When the Bi<sub>2</sub>AsTe(10-10) surface (R-3m, rhombohedral) (film thickness 5.2 Å) is calculated with PBEsol (remark: doubtful), the density of states within about 0.2 eV of the Fermi level is 0.265 states/eV per atom.

We ran PBEsol on the PtV<sub>7</sub>(100) surface (I4/mmm, tetragonal) (film thickness 4.2 Å) and found that its density of states within about 0.2 eV of the Fermi level is 1.636 states/eV per atom.

When FePd2Ni5 (I4/mmm) is calculated with PBEsol+SOC, the density of states within about 0.2 eV of the Fermi level is 0.935 states/eV per atom, the largest spin moment on one atom is 2.820 μB and the largest orbital moment on one atom, in size is 0.050 μB.

We ran PBEsol on the (11-20) surface of NbMoN (P3m1) (4.6 Å film) and found that its density of states within about 0.2 eV of the Fermi level is 1.007 states/eV per atom.

We ran BLYP on the InTa<sub>3</sub>(110) surface (P4/mmm, tetragonal) (film thickness 9.6 Å) and found that its density of states within about 0.2 eV of the Fermi level is 0.866 states/eV per atom.

We ran PBEsol on the Nb<sub>2</sub>Zr<sub>2</sub>CN<sub>3</sub>(11-20) surface (R3m, rhombohedral) (film thickness 7.9 Å) and found that its density of states within about 0.2 eV of the Fermi level is 0.460 states/eV per atom.

We ran r²SCAN+SOC on InZnPtZr (F-43m, cubic) and found that its density of states within about 0.2 eV of the Fermi level is 0.378 states/eV per atom and its mean Fermi velocity is 5.813 10⁵ m/s.

When a slab cut parallel to the (0001) plane of PdCo (thickness ≈ 8 Å, indexed as {111} in the underlying cubic cell) is calculated with PBEsol, the density of states within about 0.2 eV of the Fermi level is 1.073 states/eV per atom, the spin polarisation near the Fermi level is -59.29 % and the largest spin moment on one atom is 1.883 μB.

We ran HSE06 on the PtNb<sub>4</sub>(100) surface (Fmmm, orthorhombic) (film thickness 3.4 Å) (remark: doubtful) and found that its density of states within about 0.2 eV of the Fermi level is 0.822 states/eV per atom.

We ran HSE06 on the In<sub>3</sub>La<sub>5</sub>(101) surface (I4/mcm, tetragonal) (film thickness 13.8 Å) and found that its density of states within about 0.2 eV of the Fermi level is 0.777 states/eV per atom.

When the Ti<sub>2</sub>Sc<sub>2</sub>Ge<sub>2</sub>N(100) surface (I4/mmm, tetragonal) (film thickness 6.0 Å) is calculated with LDA, the density of states within about 0.2 eV of the Fermi level is 1.051 states/eV per atom.

We ran PBEsol+SOC on the (110) surface of Mn2FeGa (F-43m) (4.0 Å film) and found that its density of states within about 0.2 eV of the Fermi level is 1.422 states/eV per atom, its largest spin moment on one atom is 2.920 μB and its largest orbital moment on one atom, in size is 0.053 μB.

When the Cu<sub>5</sub>Ag(110) surface (P4/mmm, tetragonal) (film thickness 3.7 Å) is calculated with r²SCAN+SOC, the density of states within about 0.2 eV of the Fermi level is 0.292 states/eV per atom.

We ran r2SCAN on the Ni<sub>2</sub>Fe<sub>7</sub>(0001) surface (P-3m1, trigonal) (film thickness 7.3 Å) and found that its density of states within about 0.2 eV of the Fermi level is 0.709 states/eV per atom, its spin polarisation near the Fermi level is -54.13 % and its largest spin moment on one atom is 2.994 μB.

We ran HSE06 on AgTa<sub>8</sub> (I4/mmm, tetragonal) and found that its density of states within about 0.2 eV of the Fermi level is 0.640 states/eV per atom.

When the Ag<sub>5</sub>ZrSc<sub>4</sub>(110) surface (P4/mmm, tetragonal) (film thickness 4.7 Å) is calculated with r2SCAN, the density of states within about 0.2 eV of the Fermi level is 1.371 states/eV per atom.

When a slab cut parallel to the (101) plane of Sn<sub>2</sub>Ni<sub>4</sub>Sr (about 8 Å thick, with palladium in place of the outermost nickel) is calculated with r2SCAN, the density of states within about 0.2 eV of the Fermi level is 0.650 states/eV per atom.

When Au<sub>2</sub>PtMg<sub>3</sub> (P4/mmm, tetragonal) is calculated with BLYP, the density of states within about 0.2 eV of the Fermi level is 0.313 states/eV per atom.

We ran PBEsol on a (110) film of LaAgCu (about 8 Å thick (on the ordered crystal's own axes), with Lu for the outermost La) and found that its density of states within about 0.2 eV of the Fermi level is 0.672 states/eV per atom.

When the TiSc<sub>2</sub>As<sub>3</sub>(110) surface (I4/mmm, tetragonal) (film thickness 10.6 Å) is calculated with WC, the density of states within about 0.2 eV of the Fermi level is 0.393 states/eV per atom.

When the (110) surface of Ti3In (Fm-3m) (9.3 Å film) is calculated with v2-sregTM (remark: doubtful: the cells may differ in a second way, such as a distortion that only some of them made, so their differences needn't come from the stated change), the density of states within about 0.2 eV of the Fermi level is 1.075 states/eV per atom, the spin polarisation near the Fermi level is 8.57 % and the largest spin moment on one atom is 0.999 μB.

When the RhLaSr<sub>2</sub>(11-20) surface (R3m, rhombohedral) (film thickness 10.4 Å) is calculated with LDA, the density of states within about 0.2 eV of the Fermi level is 0.835 states/eV per atom.

We ran MVS on a (100) film of IrSn4 (about 13 Å thick, with Ga for the outermost Sn) (remark: doubtful) and found that its density of states within about 0.2 eV of the Fermi level is 0.500 states/eV per atom.

When the NiIrY<sub>2</sub>(110) surface (Fm-3m, cubic) (film thickness 9.5 Å) is calculated with HSE06, the density of states within about 0.2 eV of the Fermi level is 0.502 states/eV per atom.

We ran PBEsol on a slab cut parallel to the (001) plane of SnHf<sub>2</sub> (about 14 Å thick, with titanium in place of the outermost hafnium) and found that its density of states within about 0.2 eV of the Fermi level is 1.791 states/eV per atom.

We ran r2SCAN on the NbTa<sub>2</sub>ZrN<sub>4</sub>(11-20) surface (P-6m2, hexagonal) (film thickness 6.0 Å) and found that its density of states within about 0.2 eV of the Fermi level is 0.513 states/eV per atom.

When Sn2GeSi2 (C2/m) is calculated with LDA, the density of states within about 0.2 eV of the Fermi level is 0.044 states/eV per atom.

When Zn<sub>3</sub>Zr<sub>2</sub> (P4/mbm, tetragonal) is calculated with v2-sregTM, the density of states within about 0.2 eV of the Fermi level is 0.365 states/eV per atom.

When the (010) surface of VCr5 (Cmmm) (18.0 Å film) is calculated with PBEsol, the density of states within about 0.2 eV of the Fermi level is 0.717 states/eV per atom.

We ran HSE06 on the Sn<sub>3</sub>ZnMg<sub>4</sub>(110) surface (P4/mmm, tetragonal) (film thickness 11.3 Å) and found that its density of states within about 0.2 eV of the Fermi level is 0.351 states/eV per atom.

We ran WC on the L10 PtV(110) surface (film thickness 13.2 Å) and found that its density of states within about 0.2 eV of the Fermi level is 1.000 states/eV per atom.

We ran HISS on the NbTi<sub>2</sub>C(110) surface (C2/m, monoclinic) (film thickness 10.3 Å) and found that its density of states within about 0.2 eV of the Fermi level is 0.591 states/eV per atom.